Simulation summary

formula; space group; case; method; remark; result
indium gallium phosphide (InGaP2); P3m1; [11-20]–[1-100] shear strain: +4.5%; CHGNet 0.3.0+D3(BJ) (machine-learned potential); -; "elastic strain energy 1.209 meV per atom; shear component of the stress tensor 0.433 GPa"
HfO8Si2Sn; I-4m2; (001) in-plane biaxial strain of -1.5%; PBEsol; doubtful; elastic strain energy 6.190 meV per atom
trigonal Te; P3_121; +2% biaxial strain parallel to (0001), zero out-of-plane strain; PBE; -; "elastic strain energy 2.574 meV per atom; avg. in-plane stress (+ = tension) 0.573 GPa"
In3AlAs4; R3m; +0.75% biaxial strain in the (0001) plane; CHGNet 0.3.0+D3(BJ) (machine-learned potential); -; "elastic strain energy 0.248 meV per atom; avg. in-plane stress (+ = tension) 0.188 GPa"
aluminum indium gallium nitride (AlIn2Ga3N6); Cm; +1.5% uniaxial strain parallel to [100]; GFN1-xTB (tight binding); -; "elastic strain energy 1.133 meV per atom; axial stress under uniaxial loading (tensile positive) 1.706 GPa"
Cd2STe; Cm; (010) in-plane biaxial strain of +1%; Stillinger-Weber (force field); -; "elastic strain energy 1.729 meV per atom; avg. in-plane stress (+ = tension) 0.944 GPa"
InGa2N3; P3m1; -2.4% uniaxial strain along [1-100]; GFN1-xTB (tight binding); -; "elastic strain energy 2.984 meV per atom; axial stress under uniaxial loading (tensile positive) -2.792 GPa"
Al3As2P; Cmc2_1; +1.5% uniaxial strain parallel to [010]; GFN1-xTB (tight binding); -; "elastic strain energy 1.325 meV per atom; axial stress under uniaxial loading (tensile positive) 1.322 GPa"
SSe3Sn4Te4; -; 2D sheet, in-plane strain: +1%, biaxial; PBE; doubtful; elastic strain energy 1.635 meV per atom
C6Si5Sn; P3m1; +3% uniaxial strain parallel to [0001]; GFN1-xTB (tight binding); -; "elastic strain energy 12.54 meV per atom; axial stress under uniaxial loading (tensile positive) 11.38 GPa"
barium lead zirconium oxide (BaPb2Zr3O9); Amm2; +3% strain along the [100] axis, no transverse cell relaxation; PET-OMAD-S (machine-learned potential); -; "elastic strain energy 9.826 meV per atom; axial stress under uniaxial loading (tensile positive) 6.918 GPa"
Ge2SiSn; P3m1; -1.5% uniaxial strain parallel to [1-100]; MACE-MPA-0 (machine-learned potential); -; "elastic strain energy 1.298 meV per atom; axial stress under uniaxial loading (tensile positive) -1.101 GPa"
ZnI2O6; P21; +0.75% biaxial strain in the (001) plane; r2SCAN; -; "elastic strain energy 0.147 meV per atom; avg. in-plane stress (+ = tension) 0.469 GPa"
C2SiTi; P3m1; -3% strain along the [0001] axis, no transverse cell relaxation; MACE-MPA-0 (machine-learned potential); -; "elastic strain energy 9.569 meV per atom; axial stress under uniaxial loading (tensile positive) -8.561 GPa"
GeN8Si5; Pm; (010) in-plane biaxial strain of +1.2%; PBEsol; doubtful; elastic strain energy 4.554 meV per atom
B20 CoSi; -; -4.5% uniaxial strain parallel to [110]; GFN1-xTB (tight binding); -; "elastic strain energy 15.44 meV per atom; axial stress under uniaxial loading (tensile positive) -9.644 GPa"
hafnium nickel silicide (HfNiSi2); Pmn2_1; (001) in-plane biaxial strain of +1.5%; CHGNet 0.3.0 (machine-learned potential); -; "elastic strain energy 3.023 meV per atom; avg. in-plane stress (+ = tension) 2.098 GPa"
tantalum niobium oxide (TaNbO4); Pmmm; +2.4% uniaxial strain parallel to [010]; SevenNet-0 (machine-learned potential); -; "elastic strain energy 8.301 meV per atom; axial stress under uniaxial loading (tensile positive) 9.302 GPa"
AgIO4; I-42m; (001) in-plane biaxial strain of -0.5%; MACE-MPA-0+D3(BJ) (machine-learned potential); doubtful: it relaxed to a cell whose proportions differ from the given one's by over 8%; "elastic strain energy 0.051 meV per atom; avg. in-plane stress (+ = tension) -0.063 GPa"
calcium hafnium nickel carbide (CaHfNi2C2); P-4m2; (001) in-plane biaxial strain of -2%; PBE; doubtful; elastic strain energy 14.39 meV per atom
AlGaIn4Se3Te3; -; 2D sheet, in-plane strain: -1.5%, biaxial; PET-OMat-S (machine-learned potential); -; "elastic strain energy 3.450 meV per atom; average in-plane stress (tensile positive) -1.014 N/m"
O4SiSn; Cmmm; (001) in-plane biaxial strain of -2%; SCAN; -; "elastic strain energy 12.48 meV per atom; avg. in-plane stress (+ = tension) -10.06 GPa"
cadmium mercury telluride (Cd3HgTe4); Cm; (010) in-plane biaxial strain of -1.5%; PET-OMAD-S (machine-learned potential); -; "elastic strain energy 2.653 meV per atom; avg. in-plane stress (+ = tension) -0.812 GPa"
CNTa4; P312; (11-20) in-plane biaxial strain of -1.6%; PET-MAD-S 1.6 (machine-learned potential); -; "elastic strain energy 9.939 meV per atom; avg. in-plane stress (+ = tension) -7.407 GPa"